r²SCAN+rVV10 run on dimerized (100) face of Si₀.₅Ge₀.₅ (2×1 reconstruction, every dimer atom singly H-terminated), reaction Ge-H* + SiHCl3 → Ge-SiHCl2* + HCl, lateral cell area: 1.22 nm² (remark: one random arrangement of the alloy; other bonds change too) finished: d(Si–Ge) of the new bond in the product = 2.37 Å